Computed values

compound, space group, method, remark, electron effective mass m* [m_0]
Cu₂Na₂SSe, No. 38, TASK, -, 0.39
IrNbPb, No. 216, mBJ, -, 0.25
O₈Zn₂Zr₃, No. 12, DFT-r2SCAN, -, 0.76
AgLiMgSe₄Ti, No. 82, DFT-HSE06, -, 0.84
In₂O₆SnSr, No. 148, DFT-r2SCAN, -, 0.34
CaK₄Se₂SnTe₂, No. 6, DFT-r2SCAN, -, 0.54
CaSe₆Sn₄Sr, No. 12, DFT-r2SCAN, doubtful, 0.18
MgO₆P₃Rb, No. 146, r2SCAN+D3(BJ)-ATM, doubtful, 1.30
BeCd₃HgTe₅, No. 1, DFT-PBEsol, -, 0.07
Al₃BInN₅, No. 160, MN15-L, -, 0.34
SrSc2Te4, P2/m, DFT-HSE06, -, 0.41
GaSBr, C2/m, BEEF-vdW, doubtful, 0.59